Calculated properties

Q: What does SCAN give for K3TlBr4 in Pm-3m, no. 221 (remark: doubtful: it includes the strain energy of another functional's geometry)?
A: The energy of mixing ΔE_mix (reference states: KBr and TlBr, both in space group Fm-3m) is -2.692 meV per atom.